Calculated properties

## monoclinic MgCd₂Se₂S (space group No. 4)
LDA results
formation enthalpy: -0.84 eV per atom

## MoSeTe (space group R3m)
PBE+D3(BJ) results
elastic stiffness constant C13: 20.19 GPa
elastic stiffness constant C33: 62.06 GPa
elastic stiffness constant C44: 27.42 GPa
Poisson's ratio (Hill): 0.202

## rhombohedral Sn₃SiGeC₃ (space group No. 160)
PBE results
highest phonon frequency at q = 0 for the cell used in the calculation: 564.4 1/cm
ΔH_mix relative to Sn₃SiGe₄ (P-43m) and Sn₃SiC₄ (P-43m): 240.5 meV atom⁻¹

## monoclinic Hf₃Zr₂N₅ (space group No. 12), neutral zirconium vacancy (V(Zr)), 30 atoms per supercell
revPBE results
density of states within about 0.4 eV of the Fermi energy: 0.263 states/eV per atom

## hexagonal Na₃I₂Br (space group No. 187)
PET-OMat-S (machine-learned potential) results
remark: without LO-TO splitting
highest Γ-point phonon frequency: 188 1/cm

## MoGe (space group P213), (001) surface, 5.0 Å film
PBE results
theoretical band gap E_g: 0.00 eV

## monoclinic CoCu (space group No. 12)
PBE results
cell volume per atom: 11.5 Å³/atom

## orthorhombic TiAl₄ (space group No. 71), (0 0 1) surface, 21.1-Å-thick slab
revPBE results
remark: doubtful: it includes the strain energy of another functional's geometry
surface energy γ: 1.22 J m-2

## TiPtSe2Te2 (space group Pm), sheet, 1 layer
r2SCAN+D3(BJ) results
cleaving energy: 0.43 J m-2

## trigonal GaAlAsSb (space group No. 156), titanium-on-aluminum substitution (Ti(Al)), substitution level 1/9
PBEsol results
remark: doubtful
substitution energy E_sub: 0.95 eV

## rhombohedral HfTaSi₂ (space group No. 166), neutral interstitial silicon (Siᵢ), 28 atoms per supercell
r2SCAN+rVV10 results
density of states within about 0.4 eV of the Fermi energy: 0.448 states/eV per atom

## B33 ZrNi (space group No. 63), (0 0 1) surface, 8.0-Å-thick slab
PBEsol results
density of states within about 0.2 eV of the Fermi energy: 0.914 states/eV per atom